Calculations on Sn2AgPtLa (P4/nmm) with DFT (r2SCAN) yield an ε_2 at 0.5 eV excluding the intraband (Drude) term of 35, an ε_2 at 0.75 eV excluding the intraband (Drude) term of 26, an ε_2 at 1 eV excluding the intraband (Drude) term of 17, an ε_2 at 1.25 eV excluding the intraband (Drude) term of 14, an ε_2 at 1.5 eV excluding the intraband (Drude) term of 17 and an ε_2 at 2 eV excluding the intraband (Drude) term of 16.
Calculations on ScPdPt (Cmcm) with DFT (r2SCAN) yield an ε_2 at 3 eV excluding the intraband (Drude) term of 14 and an ε_2 at 5 eV excluding the intraband (Drude) term of 8.2.
With DFT (r2SCAN), we obtain for Rh2Pt3Cu (P4/mmm) an ε_2 at 3 eV excluding the intraband (Drude) term of 13 and an ε_2 at 5 eV excluding the intraband (Drude) term of 4.6.
With DFT (r2SCAN), we obtain for RuMnZr2 (P4/mmm) an ε_2 at 0.5 eV excluding the intraband (Drude) term of 62, an ε_2 at 0.75 eV excluding the intraband (Drude) term of 50, an ε_2 at 1 eV excluding the intraband (Drude) term of 58, an ε_2 at 1.25 eV excluding the intraband (Drude) term of 46, an ε_2 at 1.5 eV excluding the intraband (Drude) term of 31 and an ε_2 at 2 eV excluding the intraband (Drude) term of 23.
Calculations on TiSc3C2S2 (P3m1) with DFT (r2SCAN) yield an ε_2 at 3 eV excluding the intraband (Drude) term of 9.7 and an ε_2 at 5 eV excluding the intraband (Drude) term of 8.1.
Calculations on ScCuAu2 (Pmmn) with DFT (r2SCAN) yield an ε_2 at 3 eV excluding the intraband (Drude) term of 10 and an ε_2 at 5 eV excluding the intraband (Drude) term of 8.7.
With DFT (r2SCAN), we obtain for Ag5Mg7Ca (Imm2) an ε_2 at 0.5 eV excluding the intraband (Drude) term of 149, an ε_2 at 0.75 eV excluding the intraband (Drude) term of 60, an ε_2 at 1 eV excluding the intraband (Drude) term of 42, an ε_2 at 1.25 eV excluding the intraband (Drude) term of 20, an ε_2 at 1.5 eV excluding the intraband (Drude) term of 12 and an ε_2 at 2 eV excluding the intraband (Drude) term of 5.9.
With r2SCAN+rVV10, we obtain for BiLa6Se3S2 (C2/m) an ε_2 at 0.5 eV excluding the intraband (Drude) term of 50, an ε_2 at 0.75 eV excluding the intraband (Drude) term of 15, an ε_2 at 1 eV excluding the intraband (Drude) term of 6.4, an ε_2 at 1.25 eV excluding the intraband (Drude) term of 3.8, an ε_2 at 1.5 eV excluding the intraband (Drude) term of 2.8 and an ε_2 at 2 eV excluding the intraband (Drude) term of 3.1.
Calculations on Al2Ba3 (Cmmm) with DFT (r2SCAN) yield an ε_2 at 3 eV excluding the intraband (Drude) term of 5.7 and an ε_2 at 5 eV excluding the intraband (Drude) term of 3.4.
Calculations on CdBe2Zr2 (Cmmm) with DFT (r2SCAN) yield an ε_2 at 0.5 eV excluding the intraband (Drude) term of 53, an ε_2 at 0.75 eV excluding the intraband (Drude) term of 32, an ε_2 at 1 eV excluding the intraband (Drude) term of 27, an ε_2 at 1.25 eV excluding the intraband (Drude) term of 25, an ε_2 at 1.5 eV excluding the intraband (Drude) term of 24 and an ε_2 at 2 eV excluding the intraband (Drude) term of 18.
Calculations on La2CuIn (P4/mmm) with DFT (r2SCAN) yield an ε_2 at 0.5 eV excluding the intraband (Drude) term of 32, an ε_2 at 0.75 eV excluding the intraband (Drude) term of 28, an ε_2 at 1 eV excluding the intraband (Drude) term of 36, an ε_2 at 1.25 eV excluding the intraband (Drude) term of 35, an ε_2 at 1.5 eV excluding the intraband (Drude) term of 23 and an ε_2 at 2 eV excluding the intraband (Drude) term of 23.
With r2SCAN+rVV10, we obtain for SrRhBi (P21/m) an ε_2 at 0.5 eV excluding the intraband (Drude) term of 14, an ε_2 at 0.75 eV excluding the intraband (Drude) term of 31, an ε_2 at 1 eV excluding the intraband (Drude) term of 16, an ε_2 at 1.25 eV excluding the intraband (Drude) term of 15, an ε_2 at 1.5 eV excluding the intraband (Drude) term of 13 and an ε_2 at 2 eV excluding the intraband (Drude) term of 16.
Calculations on IrCo2Zr3 (Cmmm) with DFT (r2SCAN) yield an ε_2 at 0.5 eV excluding the intraband (Drude) term of 43, an ε_2 at 0.75 eV excluding the intraband (Drude) term of 33, an ε_2 at 1 eV excluding the intraband (Drude) term of 24, an ε_2 at 1.25 eV excluding the intraband (Drude) term of 20, an ε_2 at 1.5 eV excluding the intraband (Drude) term of 18 and an ε_2 at 2 eV excluding the intraband (Drude) term of 17.
With DFT (r2SCAN), we obtain for Al6MoZr (P4/mmm) an ε_2 at 0.5 eV excluding the intraband (Drude) term of 6.0, an ε_2 at 0.75 eV excluding the intraband (Drude) term of 23, an ε_2 at 1 eV excluding the intraband (Drude) term of 19, an ε_2 at 1.25 eV excluding the intraband (Drude) term of 19, an ε_2 at 1.5 eV excluding the intraband (Drude) term of 24 and an ε_2 at 2 eV excluding the intraband (Drude) term of 23.
With DFT (r2SCAN), we obtain for Zn5Hf4Y (P4/mmm) an ε_2 at 3 eV excluding the intraband (Drude) term of 14 and an ε_2 at 5 eV excluding the intraband (Drude) term of 7.2.
Calculations on SnGa2ZnBa (Imm2) with DFT (r2SCAN) yield an ε_2 at 0.5 eV excluding the intraband (Drude) term of 97, an ε_2 at 0.75 eV excluding the intraband (Drude) term of 49, an ε_2 at 1 eV excluding the intraband (Drude) term of 27, an ε_2 at 1.25 eV excluding the intraband (Drude) term of 24, an ε_2 at 1.5 eV excluding the intraband (Drude) term of 24 and an ε_2 at 2 eV excluding the intraband (Drude) term of 23.
With DFT (r2SCAN), we obtain for Sc3CaSe4 (P4/mmm) an ε_2 at 0.5 eV excluding the intraband (Drude) term of 11, an ε_2 at 0.75 eV excluding the intraband (Drude) term of 30, an ε_2 at 1 eV excluding the intraband (Drude) term of 10, an ε_2 at 1.25 eV excluding the intraband (Drude) term of 5.5, an ε_2 at 1.5 eV excluding the intraband (Drude) term of 2.7 and an ε_2 at 2 eV excluding the intraband (Drude) term of 1.3.
With DFT (r2SCAN), we obtain for Al3Ag4MgSr2 (P-4m2) an ε_2 at 0.5 eV excluding the intraband (Drude) term of 79, an ε_2 at 0.75 eV excluding the intraband (Drude) term of 37, an ε_2 at 1 eV excluding the intraband (Drude) term of 26, an ε_2 at 1.25 eV excluding the intraband (Drude) term of 26, an ε_2 at 1.5 eV excluding the intraband (Drude) term of 18 and an ε_2 at 2 eV excluding the intraband (Drude) term of 9.9.
With DFT (r2SCAN), we obtain for Ni2LaP4 (I4/mmm) an ε_2 at 0.5 eV excluding the intraband (Drude) term of 6.7, an ε_2 at 0.75 eV excluding the intraband (Drude) term of 14, an ε_2 at 1 eV excluding the intraband (Drude) term of 22, an ε_2 at 1.25 eV excluding the intraband (Drude) term of 26, an ε_2 at 1.5 eV excluding the intraband (Drude) term of 19 and an ε_2 at 2 eV excluding the intraband (Drude) term of 17.
With DFT (r2SCAN), we obtain for La3ThPa2N6 (C2/m) an ε_2 at 3 eV excluding the intraband (Drude) term of 2.8 and an ε_2 at 5 eV excluding the intraband (Drude) term of 6.6.
Calculations on Sr2CuNiN2 (Pmmm) with DFT (r2SCAN) yield an ε_2 at 0.5 eV excluding the intraband (Drude) term of 1.9, an ε_2 at 0.75 eV excluding the intraband (Drude) term of 4.4, an ε_2 at 1 eV excluding the intraband (Drude) term of 3.2, an ε_2 at 1.25 eV excluding the intraband (Drude) term of 2.8, an ε_2 at 1.5 eV excluding the intraband (Drude) term of 4.1 and an ε_2 at 2 eV excluding the intraband (Drude) term of 4.1.
Calculations on Sc5Co4Ni (P4/mmm) with DFT (r2SCAN) yield an ε_2 at 0.5 eV excluding the intraband (Drude) term of 21, an ε_2 at 0.75 eV excluding the intraband (Drude) term of 24, an ε_2 at 1 eV excluding the intraband (Drude) term of 22, an ε_2 at 1.25 eV excluding the intraband (Drude) term of 16, an ε_2 at 1.5 eV excluding the intraband (Drude) term of 15 and an ε_2 at 2 eV excluding the intraband (Drude) term of 13.
With DFT (r2SCAN), we obtain for HfMgSc2N (P4/mmm) an ε_2 at 0.5 eV excluding the intraband (Drude) term of 8.3, an ε_2 at 0.75 eV excluding the intraband (Drude) term of 19, an ε_2 at 1 eV excluding the intraband (Drude) term of 20, an ε_2 at 1.25 eV excluding the intraband (Drude) term of 21, an ε_2 at 1.5 eV excluding the intraband (Drude) term of 20 and an ε_2 at 2 eV excluding the intraband (Drude) term of 16.
Calculations on YGe (Pnma) with DFT (r2SCAN) yield an ε_2 at 3 eV excluding the intraband (Drude) term of 17 and an ε_2 at 5 eV excluding the intraband (Drude) term of 12.
Calculations on Pt5MgGe (P4/mmm) with DFT (r2SCAN) yield an ε_2 at 3 eV excluding the intraband (Drude) term of 15 and an ε_2 at 5 eV excluding the intraband (Drude) term of 6.2.
Calculations on Ti4AuC2Bi (P-6m2) with DFT (r2SCAN) yield an ε_2 at 3 eV excluding the intraband (Drude) term of 13 and an ε_2 at 5 eV excluding the intraband (Drude) term of 13.
With DFT (r2SCAN), we obtain for Zn6MgLa2 (P-3m1) an ε_2 at 0.5 eV excluding the intraband (Drude) term of 92, an ε_2 at 0.75 eV excluding the intraband (Drude) term of 53, an ε_2 at 1 eV excluding the intraband (Drude) term of 41, an ε_2 at 1.25 eV excluding the intraband (Drude) term of 34, an ε_2 at 1.5 eV excluding the intraband (Drude) term of 29 and an ε_2 at 2 eV excluding the intraband (Drude) term of 18.
With r2SCAN+rVV10, we obtain for BiInMg (F-43m) an ε_2 at 3 eV excluding the intraband (Drude) term of 5.1 and an ε_2 at 5 eV excluding the intraband (Drude) term of 5.8.
Calculations on Rh3CaP2 (C2/m) with DFT (r2SCAN) yield an ε_2 at 3 eV excluding the intraband (Drude) term of 13 and an ε_2 at 5 eV excluding the intraband (Drude) term of 6.5.
With DFT (r2SCAN), we obtain for Ni2Nb4N (Fd-3m) an ε_2 at 3 eV excluding the intraband (Drude) term of 22 and an ε_2 at 5 eV excluding the intraband (Drude) term of 11.
Calculations on Al6PdMg2 (P-3m1) with DFT (r2SCAN) yield an ε_2 at 3 eV excluding the intraband (Drude) term of 15 and an ε_2 at 5 eV excluding the intraband (Drude) term of 4.0.
With DFT (r2SCAN), we obtain for SnAg3Y2Se6 (C2/m) an ε_2 at 0.5 eV excluding the intraband (Drude) term of 0.55, an ε_2 at 0.75 eV excluding the intraband (Drude) term of 2.1, an ε_2 at 1 eV excluding the intraband (Drude) term of 6.1, an ε_2 at 1.25 eV excluding the intraband (Drude) term of 5.6, an ε_2 at 1.5 eV excluding the intraband (Drude) term of 5.3 and an ε_2 at 2 eV excluding the intraband (Drude) term of 3.2.